Calculated properties

Crystal & System & Method & Remark & Result \\
\hline
In-Ga-O in the amorphous phase (In:Ga at. ratio 2:1) & In atom (with a share of the trapped electrons; neighbours O at 2.18, 2.23, 2.24, 2.29 and 2.47 Å; nearest metal In at 2.87 Å; 3.51 Å from the defect) at interstitial H (charge -1; as a hydroxyl; nearest metals Ga at 2.4 Å, In at 2.5 Å, In at 2.7 Å, In at 2.7 Å and In at 2.8 Å) & r2SCAN meta-GGA & such values missed their lab check, which had only other elements; a learned potential made the glass; metals trap two of the electrons, and in HSE06 such forms are almost never as stable as charge +1; the sign means little, as η is near 1 & quadrupole coupling constant C_Q of ¹¹⁵In 196 MHz; electric field gradient asymmetry parameter 0.93 \\
amorphous InGaZnO_x (In/Ga/Zn molar ratio 2/1/1) & In atom (bonded to 6 O; 3.58 Å from the defect) at an O vacancy with one H 2.3 Å away (charge -1; as H on metal; the missing O was bonded to 1 In, 1 Ga and 1 Zn; the metals nearest to the vacant site are Ga at 1.6 Å, In at 1.8 Å, Zn at 2.6 Å, Zn at 2.9 Å and Ga at 3.4 Å) & r2SCAN meta-GGA & such values missed their lab check, which had only other elements; a learned potential made the glass; metals trap two of the electrons, and in HSE06 such forms are almost never as stable as charge +1 & quadrupole coupling constant C_Q of ¹¹⁵In -133 MHz; electric field gradient asymmetry parameter 0.87 \\
amorphous InGaZnO_x (In/Ga/Zn molar ratio 3/1/1) & In atom (bonded to 4 O and 1 H; to 4 O without the defect; 1.76 Å from the defect) at interstitial H (charge -1; as H on metal; nearest metals Zn at 1.7 Å, In at 1.8 Å, Zn at 2.8 Å, Ga at 3.1 Å and In at 3.2 Å) & HSE06 on r2SCAN geometries & such values missed their lab check, which had only other elements; a learned potential made the glass; usually not the lowest form at this charge & quadrupole coupling constant C_Q of ¹¹⁵In -395 MHz \\
amorphous In-Ga-Zn oxide (In:Ga:Zn = 3:1:2) & In atom (bonded to 5 O; 3.44 Å from the defect) at interstitial H (charge +1; as a hydroxyl; nearest metals In at 2.4 Å, In at 2.4 Å, Ga at 2.4 Å, Zn at 2.6 Å and Zn at 3.2 Å) & LAK on r2SCAN geometries & such values missed their lab check, which had only other elements; a learned potential made the glass & quadrupole coupling constant C_Q of ¹¹⁵In 109 MHz \\